DFT results

r²SCAN gives Pb substituting for In in La2InBi5 [Cmmm] (1 in 4) a density of states within about 0.4 eV of the Fermi energy of 0.556 states/eV per atom.
HSE06 gives a V_{Mg}× center (next to 2 Al and 10 Mg) in trigonal Al1 Mg14 Sn1 [P312, No. 149] (48-atom cell) a density of states within about 0.4 eV of the Fermi energy of 0.388 states/eV per atom.
PBEsol+SOC predicts that a Ti_{Sc} center in rhombohedral As1 Ni2 O6 Sc1 [R3, No. 146] (1 in 4) (remark: doubtful) has a total spin magnetic moment of the cell of 0.204 μB, a highest spin moment of any atom of 1.374 μB and a maximum on-site orbital magnetic moment (absolute value) of 0.123 μB.
B1WC predicts that monoclinic Cs1 Na2 S3 Se1 Ta1 [Cm, No. 8] has a computed VBM–CBM gap of 3.37 eV.
r²SCAN+SOC gives an Au_{Pd} center (site 3 of 4) in tetragonal Ge1 Pd9 Ti2 [P4/mmm, No. 123] (1 in 36) a density of states within about 0.4 eV of the Fermi energy of 0.370 states/eV per atom.
HSEsol predicts that a V_{Pd}× center (site 1 of 3) in tetragonal Ba2 Mg1 Pd4 Sb3 [P4̄m2, No. 115] (40-atom cell) has a density of states within about 0.4 eV of the Fermi energy of 0.369 states/eV per atom.
HSE06 gives a neutral Au-on-Mg antisite (next to 2 Au and 10 Mg) in Mg7Au [Fm-3m] (64-atom cell) (remark: doubtful) a density of states within about 0.4 eV of the Fermi energy of 0.433 states/eV per atom.
HSE06 gives hexagonal In1 N1 Sc2(101̄0) [P6₃/mmc, No. 194] (8.4 Å film) a density of states within about 0.2 eV of the Fermi energy of 0.584 states/eV per atom.